{"compound": "dried amorphous SiO2, with strained, exposed Si and 1.4 free OH per nm²", "system": "O atom (in C4H10O3P; bonded to P; accepting an H bond from O) of reacted BuPO3H2 (split into C4H10O3P (on Si) and H (on O)), coverage 0.69 per nm²", "method": "r²SCAN ΔSCF on r²SCAN+rVV10 geometries", "remark": "its lab check passed, but had no case like this; one small patch, and a learned potential made the glass; the surface is metastable, as it has a lower form; other products may be lower", "O 1s core-electron binding energy (CEBE) from the adsorbate-free substrate's vacuum level on a scale anchored to one measured line [eV]": 537.14, "O 1s core-level shift with respect to the substrate line [eV]": -1.03, "initial-state part of BE(O 1s) − BE(substrate O 1s) [eV]": -0.94, "final-state (screening) contribution to the O 1s binding energy shift from the substrate line [eV]": -0.09}
{"compound": "hydroxylated monoclinic HfO2 (-111) facet with 2.3 terminal OH and 2.3 μ-OH groups per nm²", "system": "surface O atom (bonded to Hf, and to Si of the adsorbate; accepting an H bond from O; level with the adsorbate-free surface's top heavy atom) beside the adsorbed product of the step O-H* + Si(OEt)4 → O-Si(OEt)3* + EtOH, coverage 0.76 per nm²", "method": "r²SCAN ΔSCF on r²SCAN+rVV10 geometries", "remark": "its lab check passed, but had no case like this; the product may have lower forms", "O 1s core-electron binding energy (CEBE) from the adsorbate-free substrate's vacuum level on a scale anchored to one measured line [eV]": 535.18, "O 1s core-level shift with respect to the substrate line [eV]": -0.02, "initial-state part of BE(O 1s) − BE(substrate O 1s) [eV]": -0.64, "final-state (screening) contribution to the O 1s binding energy shift from the substrate line [eV]": 0.62}
{"compound": "Si0.5Ge0.5(100)-(2×1), with one H on each dimer atom", "system": "O atom (in ClOS; bonded to S, and to Si of the surface) of reacted SOCl2 (split into ClOS (on Si) and Cl (on Ge)), coverage 0.82 per nm²", "method": "PBEsol ΔSCF on r²SCAN+rVV10 geometries", "remark": "its lab check passed, but had no case like this; one random arrangement of the alloy; other products may be lower", "O 1s core-electron binding energy (CEBE) from the adsorbate-free substrate's vacuum level on a scale anchored to one measured line [eV]": 536.88}
{"compound": "bare hexagonal La2O3(0001) surface", "system": "surface O atom (bonded to 5 La; 2.0 Å below the adsorbate-free surface's top heavy atom) beside the adsorbed product of the step HfCl4 → HfCl3* + Cl*, coverage 0.83 per nm²", "method": "HSE06 ΔSCF on r²SCAN+rVV10 geometries", "remark": "its lab check passed, but had no case like this; the product may have lower forms; a little less sure, as it converged slowly", "O 1s core-electron binding energy (CEBE) from the adsorbate-free substrate's vacuum level on a scale anchored to one measured line [eV]": 532.91}
{"compound": "bare a-Al2O3", "system": "surface O atom (bonded to 2 Al, and to Ti of the adsorbate; 0.1 Å above the adsorbate-free surface's top heavy atom; one of 2 alike) beside reacted TiCl4 (split into Cl3Ti (on Al and O) and Cl (on Al)), coverage 0.90 per nm²", "method": "r²SCAN ΔSCF on r²SCAN+rVV10 geometries", "remark": "its lab check passed, but had no case like this; one small patch, and a learned potential made the glass; other products may be lower", "O 1s core-electron binding energy (CEBE) from the adsorbate-free substrate's vacuum level on a scale anchored to one measured line [eV]": 537.18, "O 1s core-level shift with respect to the substrate line [eV]": 0.31, "initial-state part of BE(O 1s) − BE(substrate O 1s) [eV]": 0.77, "final-state (screening) contribution to the O 1s binding energy shift from the substrate line [eV]": -0.46}
{"compound": "Mo(110) surface with a 1/2 ML (2×1) oxygen overlayer in threefold sites", "system": "O atom (in C8H10O2Ru; bonded to C, and to 2 Mo of the surface) of reacted tricarbonyl(2,3-dimethylbutadiene)ruthenium (split into C8H10O2Ru (on Mo and O) and CO (on Mo)), coverage 0.89 per nm²", "method": "PBEsol ΔSCF on r²SCAN+rVV10 geometries", "remark": "its lab check passed, but had no case like this; other products may be lower", "EB(O 1s) (EF = 0, calibrated to one experimental line) [eV]": 531.82}
{"compound": "clean β-Ga2O3(010) surface", "system": "surface O atom (bonded to 4 Ga; 1.6 Å below the adsorbate-free surface's top heavy atom) beside reacted EtSH (split into C2H5S (on Ga) and H (on O)), coverage 0.73 per nm²", "method": "r²SCAN ΔSCF on r²SCAN+rVV10 geometries", "remark": "its lab check passed, but had no case like this; the surface is metastable, as it has a lower form; other products may be lower", "O 1s core-electron binding energy (CEBE) from the adsorbate-free substrate's vacuum level on a scale anchored to one measured line [eV]": 536.83, "O 1s core-level shift with respect to the substrate line [eV]": 0.49, "initial-state part of BE(O 1s) − BE(substrate O 1s) [eV]": 0.78, "final-state (screening) contribution to the O 1s binding energy shift from the substrate line [eV]": -0.29}
{"compound": "W(110) (clean surface)", "system": "O atom (in MoO2; bonded to Mo, and to 3 W of the surface; one of 2 alike) of the adsorbed product of the step MoO2Cl* → MoO2* + Cl* (earlier: MoO2Cl2 dissociates at its bond to Cl), coverage 0.88 per nm²", "method": "RPBE ΔSCF on r²SCAN+rVV10 geometries", "remark": "its lab check passed, but had no case like this; the product may have lower forms", "EB(O 1s) (EF = 0, calibrated to one experimental line) [eV]": 530.96}
{"compound": "bare Ru(0001)", "system": "O atom (bonded to C, and to 2 Ru of the surface) of intact adsorbed benzaldehyde, coverage 0.99 per nm²", "method": "PBEsol ΔSCF on r²SCAN+rVV10 geometries", "remark": "its lab check passed, but had no case like this", "EB(O 1s) (EF = 0, calibrated to one experimental line) [eV]": 530.74}